DFT results

According to r²SCAN with HSE06 band edges, crystalline Ni₃W on an amorphous ZrO₂ substrate, with 7 interfacial O atoms per nm² (remark: a learned potential made the glass; doubtful) has a barrier height ΦBp of 3.107 eV. According to r2SCAN meta-GGA, V2C on AlGaN2(000-1) has an interfacial energy σ of 1.33 J/m^2. According to HSE06+SOC, the junction between GaAs₀.₂₅Sb₀.₇₅ and InAs grown on GaAs₀.₀₆₂₅Sb₀.₉₃₇₅(001) has a conduction-band edge of InAs above that of GaAs₀.₂₅Sb₀.₇₅ of -0.601 eV, a valence-band edge of GaAs₀.₂₅Sb₀.₇₅ above that of InAs of 0.514 eV, a calculated Eg(GaAs₀.₂₅Sb₀.₇₅) of 0.390 eV and a calculated Eg(InAs) of 0.303 eV. At the r2SCAN meta-GGA level, largely disordered NiTi on an amorphous ZrO₂ substrate, with 2 interfacial O atoms per nm² (remark: a learned potential made the glass) shows an electrode work function (WF) after interface cleavage of 3.731 eV and an unrelaxed work of adhesion of 4.322 J/m^2. At the r²SCAN+rVV10 level, the CuBr (110)/AlInAs₂ (100) [zincblende (110)] interface, coincidence cell 3 shows a work of separation of 0.76 J/m^2, a minimum film–substrate interatomic distance of 2.30 Å and a potential step due to the interface dipole of -0.22 eV. At the r²SCAN+rVV10 with HSE06 band edges level, single-layer GaS contacted by Cr (110) (remark: this method failed a lab check: a barrier's change between two contacts, against spectra) shows a barrier height ΦBn of 0.876 eV and a barrier height ΦBp of 2.398 eV. At the r²SCAN+rVV10 with HSE06 band edges level, Co (0001)/WO₃ (1̄01) (monoclinic tungsten trioxide type) shows a barrier height ΦBn of 0.02 eV. At the r²SCAN+rVV10 level, I-42d CuGaS2(103) on I-42d CuAlS2(103), fit 4 shows a work of separation of 2.01 J/m^2, a minimum film–substrate interatomic distance of 2.26 Å and a potential step due to the interface dipole of -0.57 eV. According to r2SCAN meta-GGA, Ge in place of Si at the interface of SiO2 on Si(111), graded model (1.95×10¹⁴ per cm²) (remark: energies inside the oxide are probably several eV too high; an idealized interface; this method failed its lab check) has an energy on the substitutional site in the interior of Si relative to the main interface site of 0.04 eV, an E(Si site, 6th atomic layer of Si) − E(main interface site) of 0.04 eV, an E(Si site, 3rd atomic layer of Si) − E(main interface site) of 0.00 eV, a site energy w.r.t. the main interface site (substitutional, 1st Si atomic layer) of 0.79 eV, an energy for Si-site substitution in the second atomic layer of Si with respect to the main interfacial site of 0.03 eV and a site energy when replacing silicon in the interior of SiO₂, with the main interface site taken as zero of 3.89 eV. At the r²SCAN+rVV10 with HSE06 band edges level, Pnma Ca2Si(100) on P4/nmm LaOCl(001) shows a valence-band edge of Ca₂Si above that of LaOCl of 5.40 eV and a conduction-band edge of Ca₂Si above that of LaOCl of 0.47 eV. According to r²SCAN+rVV10, the cubic CdS (110)/CuAlTe₂ (110) interface (remark: this method missed its lab check) has a conduction-band edge of CdS above that of CuAlTe₂ of -1.63 eV. At the r²SCAN+rVV10 with HSE06 band edges level, Zr₂Ni (110) on a RuP₂ (010) substrate (remark: this method failed a lab check: a barrier's change between two metals on one substrate) shows a barrier height ΦBn of -0.02 eV and a barrier height ΦBp of 1.07 eV.